Computed values

We ran r2SCAN on Zn-site Li adjacent to Ga-site Sn (LiZn–SnGa) in monoclinic IGZO [P2/m, #10] (row-ordered Ga/Zn, charge state 0) (remark: such values missed their lab check) and found that its initial-state O 1s BE shift vs. pristine bulk (one atom, 3.3 Å from defect center) is -0.54 eV and its initial-state O 1s BE shift vs. pristine bulk (one atom, 3.5 Å from defect center) is 0.42 eV.
We ran r2SCAN+rVV10 on the etch step (*Si)2(*SiCl)Si• + CF4(g) → (*Si)2(*SiCl)SiF + CF3(g) (the dangling bond taking F from CF4) on Cl-terminated Si(100)-(2×1) (one Cl per dimer atom) (lateral cell size: 1.18 nm²) (remark: its k-points omit Γ, so the gap may be too wide) and found that its highest occupied level of the slab relative to the vacuum level before reaction is -6.07 eV, its vacuum-aligned LUMO level of the starting slab is -4.94 eV and its E_HOMO − E_vac of the slab (after the step, any gaseous product desorbed) is -6.27 eV.
We ran HSE06 on Sn-site Fe (FeSn) in rutile tin dioxide [P4₂/mnm, #136] (charge -1, spin 5/2, about D2h symmetry, nucleus: Fe with 6 O at 2.04 to 2.05 Å, part of the defect and with the most spin) (remark: transition-metal guests' couplings missed their lab check; the orbital term is left out, and may be large) and found that its isotropic component of the ⁵⁷Fe A tensor is -21.1 MHz and its axial component T of the ⁵⁷Fe hyperfine tensor (A∥ = a_iso + 2T) is -0.04 MHz.
When the gas-phase DEA reaction PH₂(NCO) + e⁻ → PH(NCO) + H⁻ is calculated with ωB97M-V//ωB97X-D3(BJ) (remark: not checked against measurements), the 0 K thermochemical limit for the reaction is 2.48 eV.
When the isolated neutral Ag–Os diatomic system (ΔE = E_pair − ΣE_atom, lowest electronic state identified) is calculated with scalar-relativistic CCSD(T) (remark: not checked against measurements; lacks spin-orbit coupling, which matters here), the interaction potential at an internuclear distance of 1.8 Å is 7.606 eV, the interaction potential at an internuclear distance of 2 Å is 2.232 eV, the interaction potential at an internuclear distance of 2.2 Å is -0.085 eV and the interaction potential at an internuclear distance of 2.4 Å is -0.912 eV.
We ran RPBE at r2SCAN's lattice on Si-site C adjacent to Si-site P (CSi–PSi) in α-quartz silica [P3₂21, #154] (charge +1, C1 symmetry, local vibrational mode: the 2nd highest of 4) (remark: its lab check passed, but had no case like this) and found that its harmonic wavenumber is 1451 cm-1.
We ran r2SCAN on an O atom (bonded to 4 In; 3.11 Å from the defect) at an O vacancy (charge +2; the missing O was bonded to 3 In; nearest metals In at 2.1 Å, In at 2.1 Å, In at 2.3 Å, In at 3.5 Å and In at 3.6 Å) in In₂O₃ with an amorphous structure (remark: such values missed their lab check; a learned potential made the glass; includes a lasting rearrangement of the glass; the sign means little, as η is near 1) and found that its C_Q (e²qQ/h) of ¹⁷O is -1.80 MHz and its asymmetry parameter of the nuclear quadrupole interaction is 0.99.
When H at the coincidence interface of Ir(111) with O-terminated α-quartz SiO2(0001) (one solute atom per 0.83 nm², matched at 13:4 surface cells, rotated by 13.9°, SiO2 strained by -0.4% and -0.4%) is calculated with r2SCAN (remark: this method missed its lab check; an idealized interface, with no sites tried inside the SiO2; the partner has distorted; the fracture surfaces are metastable; the bare oxygen-rich face may have a lower form), the Rice-Wang change in work of separation per solute atom, solute on the Ir fracture surface (negative if embrittling) is 0.85 eV and the Δ(2γ_int), solute on the Ir fracture surface is 0.16 J/m^2.
When the gas-phase dissociative ionization e⁻ + CuCp(OH2) → CuCp⁺ + H2O + 2 e⁻ is calculated with B2GP-PLYP-D3(BJ)//ωB97X-D3(BJ) (remark: not checked against measurements), the 0 K thermochemical limit for the reaction is 8.47 eV.
We ran scalar-relativistic Hartree-Fock on the isolated neutral Si–I diatomic system (lowest-energy state found, zero impact parameter, as a function of c.m. collision energy) (remark: not checked against measurements) and found that its minimum internuclear distance at a collision energy of 1000 eV is 0.563 angstrom and its minimum internuclear distance at a collision energy of 3000 eV is 0.3773 angstrom.
We ran transition-state theory on rev-vdW-DF2//r2SCAN+rVV10 on (tert-butyl)phosphine adsorbed on amorphous HfO₂ with 6.7 OH/nm² (lateral cell area 1.19 nm², under 10 Pa of gas) (remark: not checked against measurements; one patch of a glass that a learned potential made) and found that its lg θeq for molecular adsorption at 250 °C, with no reactions considered is -5.3.
We ran ωB97M-V/C-PCM//B3LYP-D4 on the breaking in water of the germanium–oxygen bond of Ge(OH)₃-OGe(OH)₃, a cluster mimicking GeO₂, by NH₂OH binding through its own oxygen (3 additional explicit water molecules, 1 M etchant, associative mechanism) (remark: this method missed its lab check) and found that its ΔG‡ at 25 °C (maximum rise in G from the reactants or any prior minimum) is 54.9 kJ/mol and its common logarithm of the transition-state theory (TST) rate per bond per second in 1 molar etchant at 25 °C is 3.2.
When orthorhombic titanium disilicide [Fddd, #70] (no deviation from stoichiometry, a = shortest and c = longest cell edge) is calculated with PBEsol + transition-state theory with r2SCAN vibrations (remark: the same calculation in r2SCAN missed its lab check on diffusion in compounds; leaves out a mechanism that could be faster; a lower path may exist), the activation energy for net-transport (non-tracer) diffusion of Ti along the c axis at 300 °C is 5.09 eV, the lg D of Ti parallel to c at 100 °C, mass-transport diffusivity rather than tracer diffusivity, D in cm² s⁻¹ is -67.4, the lg D of Ti parallel to c at 300 °C, mass-transport diffusivity rather than tracer diffusivity, D in cm² s⁻¹ is -43.4 and the lg D of Ti parallel to c at 400 °C, mass-transport diffusivity rather than tracer diffusivity, D in cm² s⁻¹ is -36.8.
We ran ωB97M-V/SMD//B3LYP-D4 on the aqueous cleavage of the As-O bond of As(OH)2-OAs(OH)2 (a cluster model of the native oxide of a III-V compound of As) by HF (microsolvated by 3 additional H2O, c(etchant) = 1 mol/L, direct path without an adduct) (remark: this method missed its lab check; the change with temperature is unreliable) and found that its ΔG‡ at 80 °C (maximum rise in G from the reactants or any prior minimum) is 85.1 kJ/mol and its common logarithm of the transition-state theory (TST) rate per bond per second in 1 molar etchant at 80 °C is 0.3.
We ran transition-state theory on PBE0-D3(BJ) on the gas-phase reaction TeH(NHtBu) → Te + tBuNH2 (remark: not checked against measurements; the products need a change of spin) and found that its log10 of the HPL rate constant k∞ in s⁻¹ at 200 °C is -2.1, its log10 of the HPL rate constant k∞ in s⁻¹ at 300 °C is 0.5 and its log10 of the HPL rate constant k∞ in s⁻¹ at 400 °C is 2.4.
We ran ωB97X-D3(BJ) on gaseous SiHI⁺ (doublet, cation of: iodosilylene) and found that its interatomic distance d(Si-H) is 1.495 angstrom, its interatomic distance d(Si-I) is 2.298 angstrom and its θ(H–Si–I) is 118 °.